DFT results

| Crystal | Symmetry | Case | Theory | E_f [eV per atom] | measured |
|---|---|---|---|---|---|
| CaNiSi | Pnma | - | r2SCAN | -0.51 | - |
| K2AuAlAs2 | Ibam | - | r2SCAN | -0.55 | - |
| V₃CN | Pnnm | - | r2SCAN | -0.87 | - |
| Hf₃TaIr₂Ge₂ | Amm2 | - | PBE | -0.63 | - |
| K₃CrMn₂P₃ | Pmmn | - | r2SCAN | -0.61 | - |
| Co6BP2 | P-62m | - | r2SCAN | -0.27 | - |
| Ta₃VC₄ | Pm3̄m | - | r2SCAN | -0.65 | - |
| fluorite-type cobaltous fluoride | - | - | r2SCAN+rVV10 | -2.24 | CoF2 (P42/mnm): formation enthalpy = -692 kJ/mol (single crystal, 298 K) |
| Y₂Ni₉Al₈ | R3̄m | no spin | r2SCAN | -0.63 | - |
| Mg5Hg3F12 | P-31m | - | r2SCAN | -3.09 | - |
| CoHf2SbTe2 | R3m | - | r2SCAN+rVV10 | -0.78 | - |
| GdVB₄ | Cmmm | - | r2SCAN | -0.72 | - |
| lead monoselenide (PbSe) | R3 | - | r2SCAN+rVV10 | -0.49 | PbSe (Fm-3m): formation enthalpy = -102.9 kJ/mol (298 K) |
| CH2Cl2·H2O | P21 | - | r2SCAN+D4 | -0.58 | - |
| barium lithium fluoride (LiBaF₃) | Pm3̄m | - | r2SCAN0 | -3.88 | - |
| Ti₃Fe₄Co₈ | Pm3̄m | - | r2SCAN | -0.10 | - |
| AgI | P3m1 | - | r2SCAN+D4 | -0.25 | AgI (phase not stated): formation enthalpy = -62.3 kJ/mol (298 K) |
| Zr₂Ge | I4/mmm | - | r2SCAN | -0.75 | - |
| Cu₂F₅ | C2/c | - | r2SCAN+rVV10 | -1.76 | - |
| BaIrSi | P4/nmm | - | optB86b-vdW | -0.73 | - |
| lead(IV) fluoride (PbF₄) | P4/mbm | no spin | r2SCAN | -1.99 | PbF4 (I4/mmm): formation enthalpy = -1.928 eV/atom (single crystal, 298 K) |
| Sr₃Lu₂O₆ | R3̄c | - | r2SCAN | -3.31 | - |
| Cs2AgCuBr5 | P4/mmm | - | r2SCAN+rVV10 | -1.16 | - |
| PtBe₂ | P4/nmm | - | r2SCAN | -0.52 | - |
| TlCaI₃ | R3̄ | - | HSEsol | -1.33 | - |
| UMgGa | P6̄2m | - | r2SCAN | -0.15 | - |
| δ-YH2 | Fm-3m | - | PBE | -0.71 | formation enthalpy = -226 kJ/mol |
| CuNiWS₄ | P4̄2c | - | r2SCAN | -0.54 | - |
| Gd2SiS | R-3m | - | PBE | -1.38 | - |
| SrCu₂Se₂ | Pnnm | - | HSE06+D3 | -1.01 | - |
| NaLiGeF₆ | P312 | - | PBE0 | -2.85 | - |
| SrCa₂Br₆ | P321 | - | r2SCAN+rVV10 | -2.31 | - |